Simulation summary

Formula, Symmetry, Case, Functional, Result, lab value
Ir4Au5Ni, #123, -, BEEF-vdW, mean density of states in a window of roughly ±0.2 eV centred on EF 1.405 states/eV per atom; spin polarization near the Fermi level -17.19 %; largest single-site spin moment (m_max) 0.535 μ_B, -
ZrTe, P-6m2, -1.2% uniaxial strain along [11-20], DFT (PBEsol), mean density of states in a window of roughly ±0.2 eV centred on EF 0.152 states/eV per atom; mean Fermi velocity ⟨vF⟩ 2.864 10⁵ m/s; strain energy 1.047 meV atom⁻¹; longitudinal stress in uniaxial tension (+) or compression (−) -1.228 GPa, -
UCoGa5, #123, "under uniaxial strain of +3% in the [001] direction, other dimensions fixed", r2SCAN meta-GGA, calculated band gap 0.0 eV, "unstrained UCoGa5 (P4/mmm): band gap 0 eV (a metal, no gap)"
lutetium sulfide, #166, -, HSE06+D3, optical absorption threshold at 10 per micron 3.987 eV; reflectance at 589 nm 16.74 %; refractive index at a wavelength of 589 nm 2.385; Im(ñ) at 589 nm 0.000; refractive index at a wavelength of 193 nm 2.409; Im(ñ) at 193 nm 1.649, -